Calculated properties

At the DFT-r2SCAN level, a B atom occupying a N lattice site in InAl7N8 (Cm, #8) (ordered alloy, Wyckoff position 2a, coordinated by 4 Al at an average distance of 1.94 Å) shows a boron Bader net charge at a total defect charge of +4 of 0.79 e, a boron Bader net charge at a total defect charge of +1 of -1.74 e, a boron Bader net charge at a total defect charge of 0 of -2.32 e, a boron Bader net charge at a total defect charge of -1 of -2.88 e and a boron Bader net charge at a total defect charge of -2 of -3.40 e. At the CCSD(T)//ωB97X-D3(BJ) level, the gas-phase dissociative electron attachment e⁻ + SnHEt → SnEt + H⁻ (remark: not checked against measurements) shows a thermodynamic threshold (T = 0 K) of 1.89 eV.